Relaxed structures from a DFT study of a Si vacancy near the interface of Si2N2O on Si(001)

They can include metastable forms and reference structures, such as a clean host or a free molecule. Learned potentials proposed many of the starting structures, and made any amorphous part.

A periodic cell (H8N50O25Si160, charge +2), relaxed in r2SCAN:
243
Lattice="11.5491 0 0 0 11.5491 0 -0.0578 0.2343 28.0609" pbc="T T T"
N 11.338 0.198 0.143
O 7.358 7.545 0.133
N 3.508 3.3 0.334
Si 9.522 3.876 0.75
Si 6.547 11.463 0.668
Si 1.382 0.309 0.897
Si 5.101 3.687 0.906
Si 5.878 7.664 0.882
Si 1.372 7.772 0.909
Si 9.716 0.076 0.976
Si 10.482 7.804 0.999
Si 2.091 4.003 1.132
Si 5.824 1.814 2.105
Si 9.63 5.864 2.084
Si 5.956 9.661 2.131
Si 1.898 9.804 2.059
Si 5.58 5.716 2.173
Si 9.546 2.039 2.269
Si 9.765 9.67 2.266
Si 1.673 2.079 2.412
Si 1.928 5.974 2.355
Si 7.644 5.83 3.445
Si 3.891 9.78 3.404
Si 3.808 1.939 3.496
Si 7.632 2.006 3.599
Si 11.481 5.793 3.607
Si 7.792 9.638 3.585
Si 0.095 9.762 3.637
Si 3.826 5.945 3.691
Si 11.374 2.058 3.763
Si 3.822 0.074 4.904
Si 7.697 0.054 4.923
Si 3.823 3.911 4.892
Si 7.674 3.963 4.911
Si 7.681 7.722 4.922
Si 11.536 7.783 4.936
Si 3.861 7.912 4.931
Si 11.515 0.094 5.031
Si 11.477 3.974 5.068
Si 1.922 0.113 6.321
Si 5.755 0.094 6.266
Si 9.576 0.08 6.346
Si 1.917 3.947 6.313
Si 5.741 3.975 6.265
Si 1.92 7.824 6.302
Si 5.768 7.836 6.311
Si 9.601 7.788 6.314
Si 9.545 3.979 6.366
Si 5.757 2.044 7.617
Si 1.903 2.039 7.684
Si 9.575 2.025 7.683
Si 1.918 5.886 7.672
Si 5.735 5.885 7.659
Si 9.587 5.895 7.724
Si 1.894 9.745 7.685
Si 9.572 9.718 7.705
Si 5.76 9.762 7.676
Si 7.647 2.042 9.027
Si 11.506 2.042 9.035
Si 3.843 2.069 9.001
Si 3.826 5.892 9.047
Si 3.832 9.769 9.04
Si -0.012 5.91 9.066
Si 7.644 5.898 9.057
Si 7.651 9.772 9.072
Si 11.522 9.76 9.051
Si 11.516 0.139 10.429
Si 3.839 0.184 10.386
Si 7.655 0.166 10.436
Si 7.666 3.944 10.412
Si 3.816 3.953 10.418
Si 11.475 3.958 10.412
Si 3.831 7.833 10.381
Si 7.638 7.832 10.395
Si -0.015 7.856 10.434
Si 9.558 7.876 11.738
Si 1.932 0.206 11.759
Si 5.721 0.185 11.801
Si 9.584 0.163 11.793
Si 1.857 3.986 11.751
Si 5.741 3.97 11.78
Si 9.562 3.956 11.827
Si 5.727 7.83 11.761
Si 1.949 7.897 11.775
Si 1.86 5.925 13.07
Si 5.738 5.891 13.118
Si 9.517 5.962 13.08
Si 5.699 9.773 13.086
Si 9.503 9.79 13.13
Si 1.996 9.862 13.129
Si 9.634 2.026 13.248
Si 1.843 2.082 13.226
Si 5.809 2.082 13.266
Si -0.01 9.835 14.291
Si 3.804 2.457 14.437
Si 3.785 5.806 14.407
Si 11.452 5.992 14.375
Si 7.629 5.992 14.509
Si 7.526 9.803 14.507
Si 3.907 9.815 14.578
Si -0.02 2.048 14.727
Si 7.75 2.039 14.676
Si 11.428 7.979 15.643
Si 3.633 7.723 15.707
Si 0.012 4.191 15.842
Si 7.884 4.099 15.862
Si 7.409 7.92 15.889
Si -0.019 11.469 15.932
Si 7.516 11.615 16.046
Si 3.833 4.095 16.125
Si 9.488 8.256 16.917
Si 4.253 10.406 16.998
Si 1.7 7.749 17.082
Si 5.997 3.855 17.151
Si 5.328 8.161 17.202
Si 9.479 11.172 17.224
Si 9.778 4.493 17.324
Si 1.78 4.582 17.342
Si 1.847 10.896 17.312
O 9.52 1.092 18.019
N 1.666 6.213 18.04
N 1.696 9.247 18.033
N 6.256 2.358 18.067
N 9.179 9.632 18.103
Si 6.383 0.649 18.212
H 10.061 3.409 18.28
N 4.798 11.482 18.336
N 1.906 0.596 18.542
O 1.526 3.427 18.492
Si 9.825 6.623 18.468
N 6.337 4.773 18.619
O 5.2 7.281 18.612
N 8.319 7.162 19.137
Si 3.453 0.342 19.37
Si 8.891 1.509 19.44
Si 1.732 2.112 19.421
Si 6.693 3.305 19.434
Si 5.475 5.939 19.484
Si 8.401 8.851 19.496
N 11.108 7.102 19.619
N 7.473 0.527 19.669
Si 1.16 6.496 19.702
Si 1.818 9.364 19.725
N 3.415 1.973 19.91
N 8.282 3.058 19.947
N 4.106 5.074 20.041
H 7.968 6.669 19.953
O 6.907 9.359 20.016
O 0.311 9.694 20.267
N 2.226 7.803 20.362
N 2.895 10.57 20.438
O 10.073 1.106 20.468
Si 4.132 3.334 20.642
O 5.738 3.054 20.744
Si 10.98 8.406 20.75
N 1.329 5.252 20.812
N 0.799 2.414 20.917
O 6.339 6.289 20.896
N 9.358 8.803 20.941
Si 2.988 5.377 21.288
Si 7.449 0.36 21.411
Si 6.016 9.511 21.378
Si 10.843 1.989 21.584
N 4.807 8.339 21.627
Si 8.449 3.258 21.669
O 10.064 3.429 21.807
Si 1.322 3.817 21.793
N 5.942 11.155 21.821
N 3.045 3.763 21.86
Si 3.108 8 21.864
Si 2.533 10.768 22.122
H 7.737 4.43 22.162
Si 5.901 7.129 22.213
O 0.038 8.061 22.209
N 8.6 10.961 22.26
N 7.995 1.74 22.399
Si 8.808 9.317 22.443
N 3.061 6.464 22.59
N 7.095 8.575 22.581
O 1.146 11.423 22.625
O 3.626 11.688 22.8
N 2.599 9.245 22.881
Si 5.159 0.32 23.191
N 10.732 1.293 23.171
N 5.171 2.023 23.339
Si 9.078 0.678 23.352
H 6.038 2.534 23.449
N 0.781 4.192 23.446
H 6.786 8.856 23.521
N 5.401 6.194 23.563
Si 0.818 0.96 23.811
Si 11.139 8.024 23.757
N 2.175 2.039 23.94
O 7.938 6.173 23.923
N 9.773 9.12 23.873
N 10.532 6.477 23.987
Si 3.757 5.857 24.074
Si 3.848 2.515 24.287
Si 11.316 5.063 24.446
N 3.464 4.212 24.461
Si 2.231 9.342 24.555
Si 1.854 3.571 24.671
Si 6.559 5.885 24.724
N 0.936 8.19 24.818
H 1.843 10.692 24.829
N 5.487 11.306 24.764
Si 9.213 5.93 24.875
N 8.513 11.53 24.861
N 9.855 4.332 25.038
H 5.189 10.381 25.056
O 6.686 4.375 25.241
Si 9.195 10.007 25.259
O 0.545 0.583 25.374
N 3.236 6.717 25.463
O 3.499 9.246 25.633
N 4.116 1.977 25.946
N 0.68 5.51 25.886
Si 1.532 6.96 25.894
O 6.405 7.022 25.873
O 8.05 9.118 26.008
Si 5.433 0.903 26.058
N 6.867 1.891 26.138
N 9.807 1.695 26.288
N 1.605 3.165 26.338
O 8.903 6.637 26.307
O 10.376 10.444 26.286
Si 8.272 0.933 26.354
Si 10.986 0.427 26.516
Si 9.767 3.388 26.465
Si 6.906 3.54 26.641
Si 7.69 7.676 26.643
Si 3.567 7.95 26.643
Si 2.944 2.379 27.139
Si 0.806 4.38 27.261
N 8.383 3.801 27.415
N 1.999 7.708 27.382
O 5.462 11.585 27.442
O 5.775 4.193 27.547
N 10.797 3.948 27.703
O 4.721 8.092 27.73
H 10.008 8.205 27.653
O 2.418 0.965 27.795
N 8.155 0.252 27.993

A periodic cell (H8N50O25Si160, charge +1, net moment 1 μB), relaxed in r2SCAN:
243
Lattice="11.5491 0 0 0 11.5491 0 -0.0578 0.2343 28.0609" pbc="T T T"
N 11.339 0.199 0.14
O 7.356 7.549 0.13
N 3.51 3.303 0.331
Si 6.546 11.466 0.669
Si 9.525 3.876 0.753
Si 1.384 0.311 0.897
Si 5.103 3.688 0.909
Si 5.876 7.668 0.883
Si 1.373 7.773 0.91
Si 9.717 0.077 0.977
Si 10.483 7.806 1.002
Si 2.093 4.004 1.132
Si 5.824 1.816 2.109
Si 9.632 5.864 2.088
Si 5.955 9.664 2.132
Si 1.898 9.806 2.061
Si 5.58 5.719 2.175
Si 9.547 2.039 2.272
Si 9.765 9.673 2.268
Si 1.675 2.079 2.413
Si 1.929 5.974 2.356
Si 7.644 5.832 3.449
Si 3.891 9.782 3.409
Si 3.809 1.941 3.501
Si 7.634 2.008 3.603
Si 11.483 5.794 3.611
Si 7.791 9.641 3.587
Si 0.096 9.765 3.64
Si 3.826 5.947 3.695
Si 11.376 2.06 3.767
Si 3.822 0.077 4.91
Si 7.698 0.057 4.928
Si 3.824 3.913 4.899
Si 7.674 3.966 4.916
Si 7.681 7.726 4.926
Si -0.011 7.787 4.94
Si 3.861 7.914 4.936
Si 11.516 0.097 5.037
Si 11.478 3.975 5.074
Si 1.922 0.115 6.33
Si 5.755 0.096 6.274
Si 1.918 3.947 6.321
Si 5.742 3.976 6.273
Si 1.921 7.824 6.309
Si 5.768 7.836 6.317
Si 9.602 7.789 6.315
Si 9.576 0.082 6.354
Si 9.546 3.981 6.373
Si 5.755 2.045 7.629
Si 1.905 2.041 7.695
Si 9.574 2.028 7.692
Si 1.921 5.887 7.681
Si 5.733 5.887 7.667
Si 9.589 5.902 7.728
Si 1.896 9.746 7.692
Si 9.573 9.718 7.711
Si 5.759 9.763 7.683
Si 7.647 2.046 9.038
Si 11.507 2.047 9.047
Si 3.844 2.071 9.018
Si 3.832 9.772 9.05
Si -0.013 5.907 9.073
Si 3.827 5.885 9.061
Si 7.649 5.896 9.061
Si 7.651 9.772 9.079
Si 11.522 9.759 9.059
Si 11.519 0.139 10.434
Si 3.838 0.182 10.402
Si 7.649 0.165 10.445
Si 3.817 3.955 10.439
Si 7.657 3.952 10.423
Si 11.488 3.963 10.427
Si 3.832 7.833 10.385
Si 7.635 7.831 10.401
Si -0.009 7.855 10.442
Si 9.559 7.873 11.743
Si 1.926 0.212 11.775
Si 5.722 0.193 11.821
Si 9.583 0.165 11.794
Si 5.746 3.945 11.805
Si 1.86 3.959 11.783
Si 9.563 3.955 11.826
Si 5.725 7.821 11.772
Si 1.954 7.886 11.788
Si 1.875 5.916 13.081
Si 5.725 5.882 13.125
Si 9.518 5.958 13.086
Si 5.694 9.771 13.085
Si 9.503 9.79 13.132
Si 2 9.863 13.128
Si 1.882 2.079 13.249
Si 9.631 2.027 13.251
Si 5.761 2.086 13.289
Si -0.007 9.831 14.29
Si 3.787 5.792 14.445
Si 11.459 5.984 14.373
Si 7.624 5.985 14.505
Si 7.522 9.799 14.506
Si 3.797 2.174 14.616
Si 3.906 9.814 14.587
Si -0.01 2.044 14.706
Si 7.731 2.038 14.655
Si 11.433 7.973 15.64
Si 3.636 7.725 15.692
Si 0.024 4.181 15.841
Si 7.872 4.09 15.859
Si 7.405 7.914 15.887
Si -0.018 11.472 15.924
Si 7.518 11.619 16.038
Si 3.827 4.064 16.08
Si 9.487 8.256 16.907
Si 4.256 10.415 16.971
Si 5.971 3.857 17.138
Si 1.714 7.747 17.073
Si 5.321 8.168 17.195
Si 9.482 11.173 17.213
Si 9.778 4.488 17.309
Si 1.812 4.569 17.329
Si 1.852 10.898 17.299
O 9.523 1.091 18.018
N 1.674 6.209 18.033
N 1.696 9.248 18.029
N 6.252 2.361 18.063
N 9.181 9.632 18.099
Si 6.378 0.652 18.196
H 10.053 3.416 18.282
N 4.796 11.482 18.329
N 1.903 0.593 18.541
O 1.522 3.43 18.497
Si 9.824 6.619 18.454
N 6.331 4.776 18.611
O 5.196 7.29 18.613
N 8.321 7.16 19.134
Si 3.454 0.343 19.357
Si 8.886 1.511 19.432
Si 1.732 2.111 19.412
Si 6.689 3.309 19.422
Si 5.472 5.942 19.472
Si 8.404 8.85 19.485
N 11.109 7.101 19.611
N 7.47 0.528 19.665
Si 1.162 6.493 19.684
Si 1.819 9.364 19.715
N 3.413 1.972 19.91
N 8.277 3.06 19.944
H 7.972 6.666 19.949
N 4.104 5.078 20.039
O 6.911 9.359 20.015
O 0.316 9.693 20.271
N 2.226 7.802 20.357
N 2.898 10.57 20.435
O 10.065 1.111 20.469
Si 4.129 3.337 20.633
O 5.736 3.058 20.739
Si 10.983 8.402 20.74
N 1.327 5.257 20.81
N 0.797 2.416 20.916
O 6.335 6.29 20.891
N 9.361 8.803 20.935
Si 2.986 5.38 21.282
Si 7.448 0.361 21.402
Si 6.016 9.512 21.37
Si 10.84 1.994 21.579
N 4.806 8.343 21.628
Si 8.443 3.258 21.661
O 10.058 3.432 21.809
Si 1.321 3.82 21.784
N 5.943 11.155 21.82
N 3.044 3.765 21.856
Si 3.104 8.001 21.856
Si 2.533 10.769 22.114
H 7.731 4.429 22.16
Si 5.899 7.131 22.205
O 0.035 8.054 22.205
N 8.598 10.962 22.258
N 7.991 1.741 22.398
Si 8.809 9.318 22.434
N 3.06 6.466 22.588
N 7.096 8.575 22.576
O 1.147 11.426 22.623
O 3.626 11.678 22.811
N 2.593 9.244 22.875
Si 5.16 0.318 23.188
N 10.73 1.296 23.168
Si 9.076 0.68 23.346
N 5.17 2.021 23.336
H 6.035 2.535 23.428
N 0.781 4.194 23.445
H 6.786 8.856 23.515
N 5.401 6.197 23.561
Si 0.816 0.963 23.806
Si 11.138 8.023 23.751
N 2.175 2.04 23.939
O 7.939 6.174 23.923
N 9.772 9.121 23.868
N 10.531 6.477 23.99
Si 3.756 5.859 24.068
Si 3.848 2.516 24.282
Si 11.316 5.063 24.446
N 3.465 4.213 24.458
Si 2.229 9.341 24.547
Si 1.855 3.572 24.666
Si 6.558 5.888 24.721
N 0.934 8.188 24.815
H 1.835 10.687 24.829
N 5.493 11.309 24.763
Si 9.213 5.93 24.876
N 8.514 11.532 24.859
N 9.855 4.332 25.04
H 5.198 10.383 25.056
O 6.686 4.381 25.244
Si 9.197 10.009 25.253
O 0.544 0.588 25.371
N 3.236 6.717 25.462
O 3.498 9.247 25.628
N 4.117 1.98 25.944
N 0.677 5.512 25.889
Si 1.531 6.961 25.892
O 6.405 7.027 25.87
O 8.053 9.12 26.006
Si 5.435 0.907 26.056
N 6.869 1.895 26.137
N 9.808 1.697 26.288
N 1.607 3.169 26.335
O 8.901 6.638 26.308
O 10.378 10.445 26.281
Si 8.273 0.934 26.353
Si 10.988 0.429 26.514
Si 9.768 3.388 26.468
Si 6.908 3.542 26.643
Si 7.69 7.68 26.641
Si 3.565 7.952 26.64
Si 2.945 2.382 27.137
Si 0.808 4.382 27.261
N 8.385 3.803 27.417
N 1.998 7.711 27.38
O 5.463 11.59 27.441
O 5.777 4.194 27.55
N 10.799 3.948 27.704
O 4.72 8.093 27.727
H 10.009 8.206 27.655
O 2.418 0.968 27.792
N 8.155 0.254 27.991

A periodic cell (H8N50O25Si160), relaxed in r2SCAN:
243
Lattice="11.5491 0 0 0 11.5491 0 -0.0578 0.2343 28.0609" pbc="T T T"
N 11.341 0.199 0.135
O 7.354 7.554 0.125
N 3.51 3.303 0.329
Si 6.546 11.469 0.669
Si 9.527 3.876 0.755
Si 1.385 0.312 0.895
Si 5.103 3.688 0.912
Si 5.874 7.67 0.88
Si 1.375 7.773 0.909
Si 9.718 0.077 0.974
Si 10.483 7.804 1.005
Si 2.093 4.003 1.132
Si 5.825 1.816 2.112
Si 9.633 5.863 2.093
Si 5.956 9.664 2.133
Si 1.899 9.806 2.063
Si 5.58 5.72 2.176
Si 9.548 2.037 2.272
Si 9.767 9.673 2.27
Si 1.675 2.078 2.414
Si 1.929 5.973 2.358
Si 3.891 9.78 3.414
Si 3.809 1.939 3.506
Si 7.644 5.83 3.454
Si 7.635 2.005 3.607
Si 11.485 5.793 3.617
Si 7.792 9.638 3.592
Si 0.096 9.763 3.645
Si 3.827 5.945 3.698
Si 11.377 2.057 3.77
Si 3.823 0.074 4.917
Si 7.699 0.054 4.936
Si 3.824 3.91 4.904
Si 7.674 3.961 4.922
Si 7.684 7.723 4.934
Si -0.011 7.784 4.949
Si 3.861 7.91 4.942
Si 11.516 0.094 5.044
Si 11.479 3.971 5.079
Si 1.922 0.112 6.339
Si 5.756 0.093 6.283
Si 1.919 3.942 6.329
Si 5.742 3.97 6.281
Si 1.922 7.82 6.319
Si 5.769 7.832 6.326
Si 9.603 7.782 6.329
Si 9.577 0.078 6.364
Si 9.546 3.975 6.381
Si 5.754 2.041 7.642
Si 1.908 2.037 7.707
Si 9.574 2.023 7.705
Si 1.922 5.881 7.691
Si 5.733 5.88 7.677
Si 9.589 5.891 7.742
Si 1.897 9.742 7.702
Si 9.573 9.715 7.724
Si 5.759 9.759 7.693
Si 3.844 2.066 9.037
Si 7.647 2.04 9.052
Si 11.509 2.042 9.06
Si -0.011 5.889 9.088
Si 3.828 5.873 9.074
Si 7.647 5.88 9.075
Si 3.832 9.77 9.062
Si 7.649 9.77 9.094
Si 11.524 9.755 9.073
Si 3.837 0.176 10.422
Si 7.644 3.938 10.448
Si -0.009 7.843 10.447
Si 3.832 7.825 10.39
Si 7.634 7.821 10.408
Si -0.022 0.137 10.452
Si 7.637 0.162 10.465
Si 3.818 3.949 10.461
Si 11.506 3.949 10.456
Si 9.559 7.867 11.75
Si 1.93 0.227 11.803
Si 9.582 0.166 11.8
Si 1.874 3.919 11.829
Si 5.738 3.906 11.845
Si 9.565 3.948 11.833
Si 5.725 7.808 11.779
Si 1.951 7.868 11.791
Si 5.714 0.206 11.854
Si 1.889 5.902 13.089
Si 5.72 5.866 13.129
Si 9.522 5.952 13.094
Si 5.686 9.76 13.083
Si 9.498 9.789 13.136
Si 1.993 9.851 13.116
Si 9.628 2.025 13.261
Si 1.978 2.059 13.331
Si 5.665 2.072 13.368
Si -0.008 9.83 14.289
Si 11.468 5.981 14.378
Si 3.794 5.742 14.466
Si 7.623 5.978 14.505
Si 7.512 9.792 14.507
Si 7.707 2.037 14.638
Si 3.885 9.744 14.569
Si 0.007 2.046 14.689
Si 3.795 1.84 14.887
Si 11.445 7.974 15.643
Si 3.658 7.683 15.682
Si 0.033 4.175 15.844
Si 7.863 4.082 15.857
Si 7.398 7.907 15.887
Si -0.025 11.483 15.916
Si 3.815 3.982 16.034
Si 7.507 11.624 16.031
Si 9.488 8.255 16.894
Si 4.233 10.513 16.868
Si 5.944 3.86 17.12
Si 1.743 7.754 17.059
Si 5.317 8.209 17.191
Si 9.475 11.176 17.198
Si 9.777 4.485 17.299
Si 1.843 4.566 17.314
Si 1.863 10.937 17.263
O 9.519 1.091 18.014
N 1.688 6.213 18.023
N 1.742 9.269 18.007
N 6.248 2.366 18.059
N 9.181 9.633 18.091
Si 6.365 0.657 18.181
H 10.049 3.425 18.287
N 4.786 11.487 18.317
Si 9.822 6.619 18.44
N 1.894 0.598 18.547
O 1.526 3.444 18.503
N 6.322 4.784 18.599
O 5.197 7.311 18.613
N 8.325 7.162 19.134
Si 3.453 0.35 19.344
Si 8.878 1.517 19.421
Si 1.732 2.117 19.403
Si 6.683 3.321 19.408
Si 5.466 5.955 19.453
Si 8.406 8.853 19.471
N 11.112 7.106 19.598
N 7.464 0.534 19.662
Si 1.165 6.497 19.663
Si 1.835 9.375 19.692
N 3.41 1.976 19.915
N 8.269 3.067 19.939
H 7.977 6.669 19.95
N 4.101 5.089 20.032
O 6.916 9.364 20.013
N 2.229 7.809 20.346
O 0.328 9.696 20.252
N 2.907 10.577 20.433
O 10.055 1.124 20.467
Si 4.126 3.348 20.62
O 5.733 3.073 20.734
Si 10.991 8.409 20.722
N 1.324 5.271 20.808
N 0.793 2.426 20.914
O 6.329 6.293 20.884
N 9.37 8.815 20.923
Si 2.984 5.391 21.273
Si 7.445 0.367 21.392
Si 6.017 9.516 21.362
Si 10.835 2.007 21.571
N 4.805 8.352 21.629
Si 8.434 3.263 21.653
O 10.049 3.441 21.811
Si 1.32 3.832 21.771
N 3.043 3.776 21.85
Si 3.102 8.009 21.844
N 5.943 11.157 21.82
Si 2.534 10.773 22.105
H 7.723 4.43 22.159
Si 5.897 7.135 22.194
O 0.033 8.06 22.194
N 8.596 10.968 22.253
N 7.985 1.746 22.396
Si 8.812 9.323 22.42
N 3.06 6.475 22.582
N 7.1 8.577 22.567
O 1.149 11.433 22.616
O 3.625 11.665 22.832
N 2.584 9.247 22.867
Si 5.162 0.317 23.186
N 10.728 1.303 23.161
Si 9.073 0.686 23.337
N 5.168 2.02 23.332
H 6.032 2.541 23.396
N 0.782 4.202 23.442
H 6.792 8.857 23.506
N 5.401 6.202 23.556
Si 11.138 8.027 23.739
Si 0.814 0.97 23.796
N 2.176 2.044 23.935
O 7.94 6.177 23.921
N 9.773 9.126 23.859
N 10.531 6.481 23.986
Si 3.756 5.864 24.058
Si 3.849 2.52 24.274
Si 11.317 5.068 24.443
N 3.467 4.218 24.454
Si 2.226 9.343 24.537
Si 1.857 3.576 24.658
Si 6.557 5.895 24.716
N 0.933 8.189 24.808
H 1.825 10.685 24.827
N 5.501 11.313 24.764
Si 9.214 5.934 24.874
N 8.518 11.538 24.855
N 9.856 4.337 25.041
H 5.194 10.39 25.057
O 6.685 4.389 25.247
Si 9.2 10.014 25.243
O 0.543 0.596 25.363
N 3.235 6.718 25.458
O 3.496 9.249 25.62
N 4.118 1.983 25.938
N 0.673 5.519 25.89
Si 1.53 6.965 25.888
O 6.406 7.035 25.864
O 8.059 9.125 26.002
Si 5.437 0.913 26.052
N 6.872 1.9 26.136
Si 8.274 0.937 26.349
N 9.808 1.701 26.289
N 1.609 3.176 26.329
O 8.9 6.642 26.306
O 10.381 10.448 26.274
Si 10.989 0.432 26.508
Si 9.769 3.392 26.467
Si 6.91 3.547 26.642
Si 7.691 7.686 26.637
Si 3.564 7.955 26.634
Si 2.946 2.386 27.132
Si 0.809 4.385 27.258
N 8.387 3.807 27.416
N 1.997 7.716 27.376
O 5.463 11.598 27.44
O 5.779 4.193 27.552
N 10.801 3.949 27.704
O 4.718 8.097 27.722
H 10.009 8.205 27.658
O 2.416 0.972 27.787
N 8.156 0.255 27.988

A periodic cell (H8N50O25Si160, charge +2), relaxed in r2SCAN:
243
Lattice="11.5491 0 0 0 11.5491 0 -0.0578 0.2343 28.0609" pbc="T T T"
N 11.335 0.21 0.139
O 7.363 7.551 0.127
N 3.506 3.312 0.331
Si 9.524 3.882 0.749
Si 6.545 11.474 0.678
Si 1.38 0.319 0.9
Si 5.101 3.694 0.91
Si 5.881 7.67 0.882
Si 1.37 7.779 0.908
Si 9.715 0.084 0.981
Si 10.478 7.81 1.005
Si 2.087 4.011 1.133
Si 5.821 1.824 2.116
Si 9.627 5.868 2.091
Si 5.955 9.667 2.134
Si 1.893 9.812 2.063
Si 5.578 5.724 2.177
Si 9.543 2.047 2.273
Si 9.761 9.678 2.272
Si 1.668 2.087 2.417
Si 1.922 5.981 2.358
Si 3.886 9.784 3.409
Si 3.802 1.946 3.506
Si 7.64 5.835 3.456
Si 7.63 2.015 3.611
Si 11.476 5.799 3.618
Si 7.787 9.645 3.594
Si 0.09 9.769 3.644
Si 3.821 5.95 3.696
Si 11.369 2.067 3.774
Si 3.815 0.079 4.912
Si 7.691 0.062 4.936
Si 3.815 3.917 4.903
Si 7.666 3.971 4.929
Si 7.673 7.729 4.933
Si 11.526 7.791 4.947
Si 3.85 7.917 4.939
Si 11.506 0.101 5.043
Si 11.467 3.981 5.086
Si 1.914 0.115 6.332
Si 5.745 0.1 6.279
Si 1.911 3.948 6.33
Si 5.73 3.979 6.283
Si 1.909 7.825 6.314
Si 5.755 7.839 6.321
Si 9.591 7.791 6.326
Si 9.568 0.086 6.365
Si 9.535 3.986 6.392
Si 5.74 2.047 7.639
Si 1.899 2.038 7.7
Si 9.563 2.028 7.709
Si 1.907 5.89 7.69
Si 5.713 5.892 7.676
Si 9.571 5.911 7.749
Si 1.884 9.746 7.697
Si 9.56 9.72 7.723
Si 5.743 9.765 7.687
Si 3.831 2.07 9.033
Si 7.63 2.045 9.05
Si 11.505 2.042 9.055
Si 3.81 5.889 9.075
Si 7.621 5.899 9.079
Si 11.524 5.901 9.088
Si 3.818 9.776 9.058
Si 7.631 9.775 9.088
Si 11.512 9.758 9.068
Si 11.511 0.135 10.446
Si 3.819 0.179 10.418
Si 7.622 3.949 10.436
Si 3.79 3.959 10.449
Si 11.486 3.952 10.442
Si 3.818 7.842 10.402
Si 7.602 7.84 10.419
Si 7.614 0.161 10.46
Si -0.009 7.856 10.453
Si 9.547 7.845 11.73
Si 1.911 0.24 11.8
Si 9.562 0.159 11.788
Si 5.709 3.92 11.819
Si 9.544 3.93 11.815
Si 1.847 3.958 11.816
Si 5.697 7.827 11.813
Si 1.952 7.898 11.82
Si 5.691 0.202 11.856
Si 1.898 5.928 13.108
Si 5.718 5.862 13.13
Si 9.545 5.927 13.067
Si 9.506 9.767 13.101
Si 5.646 9.789 13.15
Si 2.007 9.895 13.156
Si 9.552 2.007 13.257
Si 1.904 2.096 13.294
Si 5.61 2.082 13.332
Si -0.017 9.821 14.281
Si 11.473 5.994 14.38
Si 3.809 5.769 14.485
Si 7.658 5.872 14.459
Si 7.544 9.681 14.482
Si 7.609 1.986 14.638
Si 11.485 2.106 14.663
Si 3.866 9.847 14.721
Si 3.715 1.91 14.81
Si 3.753 7.723 15.736
Si 11.484 7.985 15.655
Si 7.519 7.767 15.841
Si 11.25 11.528 15.824
Si 7.853 4.013 15.871
Si 0.014 4.202 15.856
Si 3.801 3.996 16.047
Si 7.264 11.529 16.019
Si 5.083 10.401 16.847
Si 9.541 8.212 16.919
Si 1.815 7.79 17.034
Si 5.931 3.844 17.132
Si 5.543 8.041 17.181
Si 9.268 11.131 17.211
Si 9.767 4.449 17.32
Si 1.839 4.598 17.306
Si 1.297 11.006 17.422
N 1.86 9.431 17.942
O 9.423 1.043 17.997
N 1.708 6.256 18.012
N 6.225 2.343 18.078
N 9.137 9.592 18.086
Si 6.323 0.673 18.324
H 10.081 3.374 18.284
N 4.779 11.407 18.332
N 1.819 0.623 18.535
O 1.519 3.478 18.495
Si 9.83 6.58 18.474
N 6.342 4.76 18.604
O 5.279 7.281 18.636
N 8.331 7.13 19.155
Si 3.411 0.316 19.308
Si 8.87 1.507 19.436
Si 1.719 2.169 19.412
Si 6.692 3.308 19.423
Si 5.502 5.921 19.488
Si 8.398 8.818 19.498
N 11.124 7.089 19.607
N 7.446 0.528 19.703
Si 1.185 6.502 19.663
Si 1.873 9.39 19.683
N 3.409 1.96 19.837
N 8.273 3.052 19.945
N 4.118 5.068 20.024
H 7.985 6.634 19.97
O 6.921 9.356 20.025
O 0.326 9.672 20.14
N 2.258 7.828 20.31
O 10.081 1.116 20.433
N 2.887 10.6 20.425
Si 4.127 3.32 20.603
O 5.729 3.034 20.727
Si 11.002 8.407 20.715
N 1.348 5.272 20.796
N 0.794 2.433 20.903
O 6.354 6.259 20.91
N 9.383 8.813 20.924
Si 3.007 5.369 21.272
Si 7.446 0.358 21.443
Si 6.034 9.505 21.389
Si 10.84 1.996 21.568
N 4.828 8.332 21.614
Si 8.443 3.258 21.667
O 10.058 3.433 21.793
N 3.043 3.745 21.825
Si 1.319 3.836 21.779
Si 3.127 8.005 21.838
N 5.949 11.143 21.846
Si 2.539 10.783 22.115
H 7.726 4.427 22.157
Si 5.916 7.12 22.212
O 0.067 8.115 22.185
N 8.618 10.964 22.256
N 8.001 1.742 22.406
Si 8.83 9.319 22.432
N 3.075 6.468 22.565
N 7.117 8.568 22.577
O 1.146 11.428 22.61
O 3.629 11.708 22.785
N 2.621 9.252 22.856
Si 5.157 0.322 23.205
N 10.738 1.3 23.154
N 5.178 2.025 23.343
Si 9.09 0.681 23.356
N 0.786 4.203 23.43
H 6.045 2.529 23.479
H 6.82 8.837 23.524
N 5.405 6.2 23.565
Si 11.156 8.036 23.735
Si 0.822 0.965 23.804
N 2.176 2.045 23.932
O 7.938 6.172 23.911
N 9.787 9.128 23.864
N 10.54 6.488 23.953
Si 3.76 5.866 24.065
Si 3.851 2.521 24.287
N 3.462 4.219 24.437
Si 11.322 5.076 24.433
Si 2.249 9.344 24.536
Si 1.854 3.577 24.66
Si 6.564 5.886 24.725
N 0.951 8.196 24.795
H 1.86 10.697 24.801
N 5.478 11.311 24.776
Si 9.222 5.945 24.856
N 8.517 11.534 24.857
N 9.862 4.346 25.025
H 5.198 10.382 25.072
O 6.684 4.376 25.238
Si 9.203 10.012 25.254
O 0.542 0.583 25.362
N 3.239 6.723 25.453
O 3.509 9.248 25.62
N 4.115 1.99 25.946
N 0.68 5.522 25.873
Si 1.536 6.97 25.886
O 6.416 7.024 25.87
O 8.053 9.123 25.994
Si 5.43 0.913 26.068
N 6.867 1.896 26.135
N 9.808 1.706 26.274
N 1.606 3.18 26.327
O 8.917 6.654 26.287
O 10.38 10.45 26.281
Si 8.273 0.941 26.356
Si 10.988 0.437 26.514
Si 9.768 3.4 26.457
Si 6.907 3.544 26.642
Si 7.699 7.683 26.64
Si 3.57 7.956 26.64
Si 2.941 2.393 27.14
Si 0.807 4.393 27.255
N 8.386 3.812 27.406
N 2 7.719 27.373
O 5.775 4.194 27.548
O 5.457 11.6 27.451
N 10.798 3.96 27.693
O 4.727 8.095 27.721
H 10.001 8.212 27.658
O 2.41 0.979 27.79
N 8.155 0.263 27.991
